r2SCAN meta-GGA run on Si diffusion along the Σ13 (31-40)[0001] symmetric tilt grain boundary in hcp Ru (remark: this method missed its lab check) finished: activation energy for migration of the Si–vacancy pair on Ru sites along [0001] = 1.57 eV, activation energy for migration of the Si–vacancy pair on Ru sites along [5-720] = 2.57 eV, barrier to silicon migration by an interstitial or interstitialcy mechanism along [0001] = 1.61 eV, barrier to silicon migration by an interstitial or interstitialcy mechanism along [5-720] = 2.12 eV